Calculated properties

[r2SCAN+rVV10] OH/NH-terminated β-Si3N4(0001) (6.0/6.0 per nm²) after swapping 2.0 OH per nm² for F, 1.50 nm² cell (remark: the starting surface has a lower form): energy of the highest occupied electronic state in the slab's upper half, with the vacuum level at zero = -6.58 eV, CBM of the slab's upper half vs. vacuum = -1.25 eV
[HSE06//r2SCAN+rVV10] initially bare amorphous Al2O3, after replacing 7.2 O per nm² by 2 Cl each, 1.11 nm² cell (remark: a rebuilt layer, which a real surface needn't reach; one patch of a glass that a learned potential made): energy of the highest occupied electronic state in the slab's upper half, with the vacuum level at zero = -8.98 eV, CBM of the slab's upper half vs. vacuum = -3.52 eV
[r2SCAN+rVV10] hydroxylated monoclinic HfO2(001), with 7.6 bridging OH per nm², 1.05 nm² cell: energy of the highest occupied electronic state in the slab's upper half, with the vacuum level at zero = -7.09 eV, CBM of the slab's upper half vs. vacuum = -2.26 eV
[r2SCAN+rVV10] hydroxylated anatase TiO2(001) [4.7 terminal OH nm⁻², 1.6 OH nm⁻² → Br], 1.28 nm² cell (remark: a rebuilt layer, which a real surface needn't reach): energy of the highest occupied electronic state in the slab's upper half, with the vacuum level at zero = -7.17 eV, CBM of the slab's upper half vs. vacuum = -5.37 eV